Simulation summary

SnInNb in Cmcm, #63
functional: DFT (PBEsol)
E_form: -0.04 eV/atom

AlZnHf4C2 in P-6m2, #187
functional: hybrid DFT (HSE06)
remark: doubtful: it includes the strain energy of another functional's geometry
E_form: -0.70 eV/atom

HgCd5S2Te4 in P3m1, #156
functional: DFT (PBEsol)
E_form: -0.39 eV/atom

Zn6S5Se in P3m1, #156
functional: OFR2
E_form: -0.87 eV/atom

Cu2PtPd5 in I4/mmm, #139
functional: DFT (r2SCAN)
E_form: -0.08 eV/atom

SrCaO2 in I41/amd
functional: MACE-MPA-0 (machine-learned potential)
E_form: -2.94 eV/atom

Hf2CGe in R3m
functional: r2SCAN+rVV10
remark: doubtful: it includes the strain energy of another functional's geometry
E_form: -0.92 eV/atom

KNa2N9 in C2/m
functional: DFT (PBEsol)
E_form: -0.17 eV/atom

Ti2Na2RbCsO6 in Amm2, #38
functional: DFT (r2SCAN)
E_form: -2.66 eV/atom

YKSeTe in R3m, #160
functional: hybrid DFT (HSE06)
remark: doubtful: it includes the strain energy of another functional's geometry
E_form: -1.80 eV/atom

Ag2BaCl8 in I422, #97
functional: DFT-LDA
remark: doubtful: it includes the strain energy of another functional's geometry
E_form: -1.03 eV/atom

WMo4Ta in Amm2, #38
functional: PET-OMat-S (machine-learned potential)
E_form: -0.09 eV/atom

GaLaGe in P6/mmm, #191
functional: MS2
E_form: -0.79 eV/atom

AgCuBa2 in R3m, #160
functional: DFT (r2SCAN)
E_form: -0.13 eV/atom

W4Zn3CdO16 in P2, #3
functional: AM05
remark: doubtful: it includes the strain energy of another functional's geometry
E_form: -2.03 eV/atom

ZnIn3AsTe4 in P1
functional: PET-OMAD-S (machine-learned potential)
E_form: -0.30 eV/atom